Mg₂Am₃Sb₃O₁₄ [R3̄m, No. 166] by HSE06 hybrid DFT → calculated least direct gap 2.39 eV
In₂Ga₃P₃S₃ [Pmm2, No. 25] by HSE06 hybrid DFT → calculated least direct gap 2.16 eV, calculated band gap with spin-orbit coupling 2.16 eV
LiNb₆Cl₁₉ [Pmma, No. 51] by HSE06 hybrid DFT → calculated least direct gap 1.68 eV, calculated band gap with spin-orbit coupling 1.69 eV
chromium orthovanadate (CrVO₄) [Pmn2₁, No. 31] by HSE06 hybrid DFT → calculated least direct gap 1.93 eV
C₃₂H₂₄N₂O₈Rh₂ [C2/m, No. 12] by HSE06 hybrid DFT → calculated least direct gap 2.88 eV, calculated band gap with spin-orbit coupling 2.82 eV
ordered FrI₀.₅Br₀.₅ [R3̄m, No. 166] by HSE06 hybrid DFT → calculated least direct gap 4.60 eV, calculated band gap with spin-orbit coupling 4.25 eV, calculated least direct gap with spin-orbit coupling 4.25 eV
CsSr₂UO₅ [Immm, No. 71] by HSE06 hybrid DFT → calculated least direct gap 3.75 eV
Ca₂CeThAs₄ [P2/m, No. 10] by HSE06 hybrid DFT → calculated least direct gap 0.86 eV, calculated band gap with spin-orbit coupling 0.77 eV, calculated least direct gap with spin-orbit coupling 0.78 eV